crystal  space group  system  method  remark  result
antiperovskite Co₃CuN  -  -  optB86b-vdW  without LO-TO splitting  ω_max(Γ) 625 1/cm
SrMo₂Ge₂C  No. 123  -  r²SCAN  -  atomic volume 17.2 Å3/atom
Mg₃Cu₂In  No. 123  -1.5% biaxial strain in the (001) plane  HSE  doubtful: this method may have relaxed the cell to another structure than the given one; without LO-TO splitting  ω_max(Γ) 250 1/cm
CaZn2Al  R-3m  -  r²SCAN  -  ρ(300 K) 20.4 μΩ·cm